Calculated properties

With HSE06 hybrid DFT, we obtain for In3O3(BO3) (R3) a calculated minimum vertical gap between the valence and conduction bands of 2.53 eV. Calculations on ScI3Cl2 (C2/c) with r²SCAN+rVV10 yield a calculated minimum vertical gap between the valence and conduction bands of 1.79 eV. With HSE06 hybrid DFT, we obtain for Ca(SCN)2 (P-421m) a calculated minimum vertical gap between the valence and conduction bands of 4.39 eV. Calculations on Cs4Ge2BrCl7 (Cm) with HSE06 hybrid DFT yield a calculated minimum vertical gap between the valence and conduction bands of 2.48 eV. With HSE06 hybrid DFT, we obtain for GeBrCl (Pnma) a calculated minimum vertical gap between the valence and conduction bands of 2.37 eV. Calculations on LiTiO(BO3) (Pnma) with r2SCAN meta-GGA yield a calculated minimum vertical gap between the valence and conduction bands of 3.38 eV. With HSE06 hybrid DFT, we obtain for TiSnO4 (I4_1md) a calculated minimum vertical gap between the valence and conduction bands of 3.44 eV. With HSE06 hybrid DFT, we obtain for CsBO2 (R-3c) a calculated minimum vertical gap between the valence and conduction bands of 5.63 eV. Calculations on La4O4TeS (P4/mmm) with HSE06 hybrid DFT yield a calculated minimum vertical gap between the valence and conduction bands of 2.89 eV. With HSE06 hybrid DFT, we obtain for K2Ta2WO9 (P3m1) a calculated minimum vertical gap between the valence and conduction bands of 3.38 eV and a calculated SOC-corrected band gap of 3.03 eV. Calculations on Cd3AsI3 (Pmm2) with HSE06 hybrid DFT yield a calculated minimum vertical gap between the valence and conduction bands of 1.87 eV. With HSE06 hybrid DFT, we obtain for Na2CdTiS4 (I-4) a calculated minimum vertical gap between the valence and conduction bands of 3.31 eV.